Simulation summary

DFT-PBEsol run on InAl5B2N8 (space group P3m1) finished: directionally averaged hole effective mass (harmonic mean) = 0.932 m_e
HLE17 run on Na3SiTe3 (space group C2/m) (remark: doubtful) finished: directionally averaged hole effective mass (harmonic mean) = 1.161 m_e
BLYP+D3(BJ) run on Mg2SnSiAs4 (space group I-4), +1% biaxial strain in the (100) plane finished: directionally averaged hole effective mass (harmonic mean) = 0.223 m_e
DFT-r2SCAN run on AlGaNb2O8 (space group Cm) (remark: doubtful) finished: directionally averaged hole effective mass (harmonic mean) = 2.622 m_e